{"compound": "MgO7Si2Sn", "space_group": "C2, #5", "system": "+3.38% shear strain between [001] and [010]", "method": "DFT-PBE", "electron effective mass [electron masses]": 0.45}
{"compound": "AuMgSn", "space_group": "F-43m, #216", "system": "on the lattice of MgCuSn", "method": "PBE+D3(BJ)", "bulk modulus [GPa]": 132}
{"compound": "Au3RbS2", "space_group": "C2/m, #12", "system": "-2.25% uniaxial strain along [010], other dimensions held", "method": "RPBE", "calculated band gap [eV]": 1.66}
{"compound": "Ge6Mn3Nb3Y", "space_group": "P6mm, #183", "method": "DFT-PBEsol", "formation energy [eV per atom]": -0.37}
{"compound": "Cd2SeTe", "space_group": "R3m, #160", "method": "DFT-PBEsol", "volume [Å³ per atom]": 31.2}
{"compound": "GaInS2", "space_group": "P-6m2, #187", "system": "on the lattice of InGaSe2", "method": "HSE06@PBE", "calculated smallest direct gap [eV]": 1.201}
{"compound": "CGe5Pb2Si4", "space_group": "P3m1, #156", "system": "at 6 GPa", "method": "r2SCAN+rVV10", "change in volume [%]": -8.926}
{"compound": "AlAsInSb", "space_group": "R3m, #160", "method": "LAK", "calculated smallest direct gap [eV]": 0.547}